SnS2, free-standing 2D crystal | rVV10 | VBM depth below vacuum 6.85 eV
BiSbSTe2, free-standing 2D crystal | PBE+D3 (remark: doubtful) | VBM depth below vacuum 5.11 eV
BiSbSe3, sheet | PBEsol+D3 (remark: doubtful) | VBM depth below vacuum 5.76 eV
PtSe2, free-standing 2D crystal, two layers, turned 180°, Se over a deeper Se | PBE+D3(BJ) (remark: doubtful) | VBM depth below vacuum 4.93 eV
CdI2, free-standing 2D crystal, two layers, parallel, I over a deeper I | revPBE+D3(BJ)+SOC | VBM depth below vacuum 5.79 eV
GaS, sheet, two layers, turned 180°, S over a hollow | PBE+D3(BJ) | VBM depth below vacuum 5.97 eV
ZrSSe, free-standing 2D crystal | r²SCAN (remark: doubtful) | VBM depth below vacuum 6.16 eV
MoS2, free-standing 2D crystal, two layers, parallel, S over a hollow | LDA (remark: doubtful) | VBM depth below vacuum 5.33 eV
Bi2Te2Se, free-standing 2D crystal, two layers, parallel, Te over Se | PBE+D3(BJ) | VBM depth below vacuum 5.05 eV
GeSb2Se4, free-standing 2D crystal | r²SCAN (remark: doubtful) | VBM depth below vacuum 5.83 eV
ordered In0.5Ga0.5Te, free-standing 2D crystal, two layers, parallel, Te over Ga | PBE0+D3(BJ)-ATM (remark: doubtful) | VBM depth below vacuum 5.53 eV
SnSb2Te4, free-standing 2D crystal, two layers, turned 180°, Te over Te | LDA | VBM depth below vacuum 5.15 eV
BiSbS3, free-standing 2D crystal, two layers, turned 180°, S over Bi | r2SCAN+D3(BJ) (remark: doubtful) | VBM depth below vacuum 6.11 eV
MoSeTe, free-standing 2D crystal, two layers, parallel, Te over a hollow | revPBE (remark: doubtful) | VBM depth below vacuum 5.39 eV
GaTe, sheet, two layers, parallel, Te over Te | PBE+D3(BJ) | VBM depth below vacuum 5.04 eV
ordered InSe0.5S0.5, free-standing 2D crystal, two layers, parallel, S over Se | PBEsol+D3(BJ) (remark: doubtful) | VBM depth below vacuum 5.72 eV